HSE06 run on LiNbWO6 (R3) finished: calculated Eg = 4.43 eV
HSE06 run on lithium hexafluorozirconate (P2_1/c, #14) finished: calculated Eg = 8.61 eV
DD-r2SCANH with spin-orbit coupling run on NaSn2Cl5 (I4/mcm, #140) finished: calculated Eg = 4.49 eV
HSE06 run on CaPbTi2O6 (Pmm2) finished: calculated Eg = 3.97 eV
r2SCAN+rVV10 run on Li5BaAu (P4/mmm) finished: calculated Eg = 0.00 eV
HSE06 run on orthorhombic cadmium stannate finished: calculated Eg = 2.06 eV
r2SCAN+rVV10 run on LiYTe2 (R-3m, #166) finished: calculated Eg = 1.25 eV
r2SCAN run on KLi2Pd3 (P6/mmm, #191) finished: calculated Eg = 0.00 eV
r2SCAN+rVV10 run on Th2SbAsN2 (P-4m2) finished: calculated Eg = 0.00 eV
HSE06 run on BiScO4 (C2/c, #15) finished: calculated Eg = 2.27 eV
HSE06 run on Ca2Ag2Sn2Te5 (P-3m1, #164) finished: calculated Eg = 1.07 eV
r2SCAN+rVV10 run on CaMn2Bi2 (P-3m1, #164) finished: calculated Eg = 0.46 eV
HSE06 run on magnesium fluoride (I4/m, #87) finished: calculated Eg = 9.42 eV [experiment: MgF2 (P42/mnm): band gap 12.0 eV]
r2SCAN run on KLuSe2 (R-3m, #166) finished: calculated Eg = 2.36 eV
PBEsol run on MgPb3 (Pm-3m, #221) finished: calculated Eg = 0.00 eV
PBE run on BaBiCuS3 (P4/nmm, #129) finished: calculated Eg = 0.00 eV
DD-RSH-CAM with spin-orbit coupling run on Tl2I3Br (C2/m, #12) finished: calculated Eg = 2.05 eV
PBEsol run on Y2AlSi3 (Imm2, #44) finished: calculated Eg = 0.00 eV
HSE06 run on cesium borohydride (P4_2/nmc, #137) finished: calculated Eg = 6.90 eV
HSE06+D3 run on LiBaBi (Pnma, #62) finished: calculated Eg = 0.84 eV
GW (G₀W₀@r2SCAN) run on LiBe3GaS5 (P1, #1), start: r²SCAN finished: calculated Eg = 4.93 eV
r2SCAN run on Ga2Al7 (Cmmm, #65) finished: calculated Eg = 0.00 eV
r2SCAN+rVV10 run on RbBaScH6 (P-6, #174) finished: calculated Eg = 2.82 eV
HSE06 run on Tl2BaF4 (I4/mmm) finished: calculated Eg = 4.45 eV